Computed values

According to r²SCAN+U, TiV2O7 (space group P21/c) has an elastic shear modulus of 22 GPa and an E-modulus of 56 GPa.
According to r²SCAN+rVV10, Tl4Ge8S3 (space group P-3m1) has an elastic shear modulus of 24 GPa and an E-modulus of 59 GPa.
At the r²SCAN+rVV10 level, BiMgSeI3 (space group P3m1) shows an elastic shear modulus of 11 GPa and an E-modulus of 28 GPa.
According to r²SCAN+D4, Ge2Te3 (space group R-3) has an elastic shear modulus of 9 GPa and an E-modulus of 23 GPa.
According to r²SCAN+rVV10, KGe2Si5Sb (space group R3m) has an elastic shear modulus of 32 GPa and an E-modulus of 81 GPa.
At the r2SCAN level, ZnIn2GeN4 (space group I-42m) shows an elastic shear modulus of 72 GPa and an E-modulus of 187 GPa.
According to r2SCAN, Sc3WN (space group Pm-3m) has an elastic shear modulus of 60 GPa and an E-modulus of 155 GPa.
According to r2SCAN, lead antimonate (space group P3121) has an elastic shear modulus of 72 GPa and an E-modulus of 182 GPa.
According to r²SCAN+U, La2Cu2O5 (space group Pnma) has an elastic shear modulus of 53 GPa and an E-modulus of 141 GPa.
At the r²SCAN+rVV10 level, SbTeI (space group C2/m) shows an elastic shear modulus of 10 GPa and an E-modulus of 26 GPa.
At the r2SCAN level, Ag2Sn2Si3P6 (space group I-42m) shows an elastic shear modulus of 37 GPa and an E-modulus of 92 GPa.
At the r²SCAN+rVV10 level, Sr4Sb2Te (space group I-42d) shows an elastic shear modulus of 23 GPa and an E-modulus of 57 GPa.
At the r²SCAN+U level, KScMo3O8 (space group P63mc) shows an elastic shear modulus of 33 GPa and an E-modulus of 83 GPa.
At the r²SCAN+rVV10 level, KCuTe (space group P63/mmc) shows an elastic shear modulus of 23 GPa and an E-modulus of 56 GPa.
According to r2SCAN, La2Zr2O5S2 (space group I4/mmm) has an elastic shear modulus of 53 GPa and an E-modulus of 139 GPa.
At the r2SCAN level, Mn2GeAs3 (space group Imm2) shows an elastic shear modulus of 13 GPa and an E-modulus of 37 GPa.